DFT results

* Al5PdNiZr in I4mm: r2SCAN meta-GGA resistivity × MFP, worst axis 45.8 ×10⁻¹⁶ Ω m²
* Ni14CoMg in Amm2: r2SCAN meta-GGA resistivity × MFP, worst axis 10.9 ×10⁻¹⁶ Ω m², transport spin polarization 64 %
* Ag2PdBa in Cmcm: r2SCAN meta-GGA resistivity × MFP, worst axis 31.7 ×10⁻¹⁶ Ω m²
* TaZrCa2N4 in P2/m: r2SCAN meta-GGA resistivity × MFP, worst axis 19.9 ×10⁻¹⁶ Ω m²
* TiMg4Sc5 in P4/mmm: r2SCAN meta-GGA resistivity × MFP, worst axis 96.5 ×10⁻¹⁶ Ω m²
* Ga2RuCo in P4/mmm: r2SCAN meta-GGA resistivity × MFP, worst axis 17.8 ×10⁻¹⁶ Ω m²
* Ga4ZnCu3La2 in P-4m2: r2SCAN meta-GGA resistivity × MFP, worst axis 17.9 ×10⁻¹⁶ Ω m²
* NiCo in Pmma: r2SCAN meta-GGA resistivity × MFP, worst axis 10.4 ×10⁻¹⁶ Ω m², transport spin polarization 63 %
* Ba2Pt6GeAs in R-3m: r2SCAN meta-GGA resistivity × MFP, worst axis 48.1 ×10⁻¹⁶ Ω m²
* Rh4Fe3Sc in P4/mmm: r2SCAN meta-GGA resistivity × MFP, worst axis 15.6 ×10⁻¹⁶ Ω m², transport spin polarization 29 %
* Bi2CuSr in P4/nmm: r2SCAN+rVV10 resistivity × MFP, worst axis 53.0 ×10⁻¹⁶ Ω m²
* Al4IrYSi2 in P4/mmm: r2SCAN meta-GGA resistivity × MFP, worst axis 29.1 ×10⁻¹⁶ Ω m²
* Sn2Pt2ScLa in P-3m1: r2SCAN meta-GGA resistivity × MFP, worst axis 22.8 ×10⁻¹⁶ Ω m²
* Zn2Ni2Ca3Sb4 in P-3m1: r2SCAN meta-GGA resistivity × MFP, worst axis 819 ×10⁻¹⁶ Ω m², transport spin polarization -11 %
* Am5Ta2O12 in C2/m: r2SCAN meta-GGA resistivity × MFP, worst axis 172 ×10⁻¹⁶ Ω m², transport spin polarization 100 %
* RuY2GeSi in C2/m: r2SCAN meta-GGA resistivity × MFP, worst axis 53.1 ×10⁻¹⁶ Ω m², transport spin polarization 26 %
* BaPd4Au8 in I4/mmm: r2SCAN meta-GGA resistivity × MFP, worst axis 20.1 ×10⁻¹⁶ Ω m²
* Rh3VMg2 in P4/mmm: r2SCAN meta-GGA resistivity × MFP, worst axis 33.5 ×10⁻¹⁶ Ω m²
* ReTlCl6 in R-3: r2SCAN+rVV10 resistivity × MFP, worst axis 72.6 ×10⁻¹⁶ Ω m², transport spin polarization 100 %
* Au2Pd3Mn in Cmmm: r2SCAN meta-GGA resistivity × MFP, worst axis 14.5 ×10⁻¹⁶ Ω m², transport spin polarization 28 %
* AlZn5Ag2Mg2 in P4/mbm: r2SCAN meta-GGA resistivity × MFP, worst axis 19.3 ×10⁻¹⁶ Ω m²
* InAg2Mg7 in P3m1: r2SCAN meta-GGA resistivity × MFP, worst axis 17.6 ×10⁻¹⁶ Ω m²
* NiZr3As2 in Pnma: r2SCAN meta-GGA resistivity × MFP, worst axis 59.1 ×10⁻¹⁶ Ω m²
* Al4AgPtSr2 in Amm2: r2SCAN meta-GGA resistivity × MFP, worst axis 20.5 ×10⁻¹⁶ Ω m²